Computed values

five-coordinate site of ScF$_3$(100), ligand transfer F* + AlCl(CH3)2 → CH3* + AlFCl(CH3), which hands CH3 to a top Sc atom (originally bonded to 5 F), 1.62 nm² surface cell by ωB97M-V//r2SCAN+rVV10 (remark: r2SCAN+rVV10 missed its lab check on barriers; a higher saddle may lie on the way; a lower path may exist; the barrier may be largely the molecule's release from another site; the product has a lower form) → E$_a$,overall (largest rise from any state to a later one, incl. desorption) 3.61 eV
amorphous Al2O3 on amorphous InGaZn4O7, added C atom (bonded to 1 H at 1.15 Å, 1 O at 1.22 Å and 1 Zn at 2.02 Å; 2.3 Å into the amorphous InGaZn4O7 from the interface) at C on O's site with added H (charge +3; 1.8 Å into the amorphous InGaZn4O7 from the interface) in a stack by HSE06 (remark: one small model of the interface; includes a wider rearrangement of the stack; a lower structure may be missing) → ground-state IAO charge of C -0.17 e
CCHCHC(O)CHC adsorbed on Ru(10-15) by rev-vdW-DF2 → d$_{min}$(C–Ru), adsorbate C to surface Ru 2.00 Å, d$_{min}$(O–Ru), adsorbate O to surface Ru 2.21 Å, longest carbon-carbon bond length in the adsorbate 1.46 Å, C–O bond distance in the adsorbate 1.32 Å
the aqueous cleavage of the Nb-O bond of NbO(OH)2-ONbO(OH)2 (a cluster model of Nb2O5) by H3PO4, 3 further explicit waters, etchant at 1 mol/L, a path on which the metal first binds the new group by LC-ωPBE-D3(BJ)/SMD//B3LYP-D4 (remark: this method missed its lab check; the change with temperature is unreliable; rough, as its top isn't a saddle; the metal has fewer neighbors than in many solids, so may react far more easily than its film; the metal may hold too few waters; ωB97M-V's barriers on metals are below measured ones; forms with a further bridge, which can be much lower, were left out) → log₁₀(k$_{TST}$/s⁻¹) per bond (80 °C, [etchant] = 1 M) 6.5, log₁₀(k$_{TST}$/s⁻¹) per bond (160 °C, [etchant] = 1 M) 7.6
RuAl (space group Pm-3m), free-standing 0.49 nm diameter [110] nanowire, 6 atoms per repeat, as Al3Ru3 by PBEsol on rescaled r2SCAN geometries (remark: this method missed its lab check on elements' work functions; partly reconstructed from the ideal cut) → electron work function 4.19 eV
F/NH-terminated β-Si$_3$N$_4$(0001) surface (6.0 F and 6.0 NH per nm²) after replacement of 4.0 N atoms per nm² with 3 F each, reaction N(surface) + 3/2 F2(g) → 3 F(surface) + 1/2 N2(g), 1.50 nm² surface cell by HSE06//r2SCAN+rVV10 (remark: not checked against measurements; a rebuilt layer, which a real surface needn't reach) → coverage-averaged reaction energy, 0 → this coverage -10.32 eV
amorphous form of InGaZnO$_4$, O atom (bonded to 2 In and 1 Ga; 3.09 Å from the defect) at interstitial H (charge -1; as H on metal; nearest metals Ga at 1.6 Å, Zn at 1.8 Å, Zn at 2.9 Å, Zn at 3.2 Å and Zn at 3.3 Å) by r²SCAN (remark: not checked against measurements; a learned potential made the glass; the structure isn't a minimum in HSE06; usually not the lowest form at this charge; without the cell's charged background, about 0.2 eV higher per unit of positive charge; with the core hole its sign may differ) → O 1s binding energy shift without final-state effects, relative to the O average in the defect-free film -0.06 eV, initial-state O 1s core-level shift (CLS) from the same atom's binding energy in the pristine structure 0.04 eV
dissociative electron attachment to gas-phase IrF$_2$ yielding F⁻ and IrF by PBE0-D3(BJ)//ωB97X-D3(BJ) (remark: not checked against measurements) → minimum energy thermochemically required for the reaction at 0 K 1.65 eV